Calculated properties

At the GFN1-xTB (tight binding) level, In6N5As (P31m) (-1.6% uniaxial strain along [11-20]) shows a mean atomic volume of 18.3 Å³/atom. According to r2SCAN, SrZn5 (F-43m) (on the lattice of SrAg5) has a density of states within about 0.2 eV of the Fermi energy of 0.373 states/eV per atom, a second-order elastic constant C11 of -4.40 GPa, a second-order elastic constant C12 of 45.52 GPa and a second-order elastic constant C44 of -40.63 GPa. According to HSE06+D3(BJ), W2SnS6 (P3m1) (-2% biaxial strain in the (0001) plane) has a computed E_gap of 0.45 eV. According to SevenNet-l3i5 (machine-learned potential), Au7Co (Fm-3m) (remark: not the ground state) has a bulk modulus of 152 GPa. According to PET-OMat-S (machine-learned potential), AgPtAu6 (I4/mmm) (+2.25% biaxial strain in the (110) plane) has a mean atomic volume of 17.7 Å³/atom. At the PBEsol level, Fe6SiN2 (P-31m) (at 15 GPa) shows a lattice parameter a of 4.844 Å, a c-axis lattice parameter of 4.321 Å, a ρ_calc of 7.397 g/cc, a mean nearest-neighbour distance of 1.895 Å and a mean Si-site bond distance (CN = 6) of 2.209 Å. At the HSE06+D3 level, BrI (Cmcm) shows a computed E_gap of 2.23 eV. According to LDA, Cu2ZnSiTe2Se2 (Fmm2) (at 8 GPa) has a mean atomic volume of 21.2 Å³/atom.